## Co7Ge2Si2 (space group P3m1), neutral Co vacancy (V_Co) (site 2 of 7), 33-atom supercell, referenced to the pure elements
HSE06 hybrid DFT results
remark: doubtful: it includes the strain energy of another functional's geometry
defect formation enthalpy ΔHf: -2.87 eV

## TeTi2 (space group I4/mmm), neutral Ti vacancy (V_Ti), 27-atom cell, Ti-rich growth conditions
SevenNet-0 (machine-learned potential) results
defect formation enthalpy ΔHf: 0.66 eV

## GeSiO4 (space group P2221), neutral O vacancy (next to 1 Ge and 1 Si), 24-atom cell, from the pure elements
r2SCAN meta-GGA results
defect formation enthalpy ΔHf: 4.19 eV

## Rh5NiS8 (space group I-4m2), neutral Rh vacancy (4-fold site), 28-atom cell, from the pure elements
MS-PBEl results
remark: doubtful: it includes the strain energy of another functional's geometry
defect formation enthalpy ΔHf: 0.81 eV

## BeCl4Cu2 (space group I-42m), neutral Cl vacancy (V_Cl), 35-atom supercell, referenced to the pure elements
MACE-MPA-0 (machine-learned potential) results
defect formation enthalpy ΔHf: 3.14 eV

## Al2Ti3 (space group R-3m), neutral Ti vacancy (V_Ti) (next to 6 Al and 8 Ti), 35-atom cell, Ti-rich growth conditions
DFT (PBEsol) results
defect formation enthalpy ΔHf: 1.73 eV

## HfMnPd6 (space group P4/mmm), neutral Mn vacancy (V_Mn), 32-atom supercell, referenced to the pure elements
PET-OMat-S (machine-learned potential) results
defect formation enthalpy ΔHf: 2.11 eV

## Ge3Mo4Si5 (space group P4mm), neutral Si vacancy (V_Si) (site 2 of 5), 48-atom supercell, referenced to the pure elements
r²SCAN+D3(BJ)-ATM results
defect formation enthalpy ΔHf: 2.34 eV